DFT results

[a mean-field microkinetic model on RPBE//rev-vdW-DF2 (worse than guessing on published processes)] thermal ALD cycle Ru(tmm)(CO)3 / purge / H2O / purge for Ru on Ru(0001), doses: 10 Pa for 2 s then 100 Pa for 10 s, with 5 s purges, tmm: trimethylenemethane (remark: this model missed its lab check; the model has no sink for the precursor's carbon, so any that stays limits growth; no growth of Ru, with solid C favoured; that may be false, as this functional puts deposition too far uphill): net Ru growth per cycle at 100 °C = 0.00 atoms/nm², net Ru growth per cycle at 200 °C = 0.00 atoms/nm², net Ru growth per cycle at 300 °C = 0.15 atoms/nm²